First-principles data

At the HSE06 level, tetragonal Y2Pt3AlGe4 (space group P-4m2, tetragonal) shows a DOS within ~0.4 eV of E_F of 0.202 states/eV per atom.
At the r2SCAN+rVV10 level, Vac_O (q = 0) (site 1 of 4) in monoclinic ZrVO4 (space group C2/m, monoclinic) (36-atom cell) shows a net spin magnetization integrated over the cell of 8 μB and a highest spin magnetic moment among all atomic sites of 1.488 μB.
According to PBEsol, the (100) surface of YNbAsO (space group P4/nmm) (9.8 Å film) has a vacuum work function of 3.78 eV.
According to HSE06, Sc6NbO12 (space group R-3) has a DOS within ~0.4 eV of E_F of 0.453 states/eV per atom.